Q: What does ωB97M-V//r2SCAN+rVV10 give for the reaction CH3O3S* + H2 → MeSO3H + H* at a full inhibitor layer of methanesulfonic acid (bound by MeSO3H + OH* → CH3SO3* + H2O; 3.4 per nm²) on amorphous SiO₂ surface bearing 4.1 OH groups per nm² (1.45 nm² surface unit cell) (remark: r2SCAN+rVV10 missed its lab check on layers' densities and losses; one patch of a glass that a learned potential made; the slab has a lower form)?
A: The activation energy from the adsorbed state is 1.92 eV, the apparent activation energy relative to the separated reactants is 1.79 eV, the ΔE_r for forming the adsorbed products from the non-interacting reactants is 0.56 eV, the net reaction energy with reactants and products at infinite separation is 1.32 eV and the desorption energy E_des of the gas-phase product is 0.77 eV.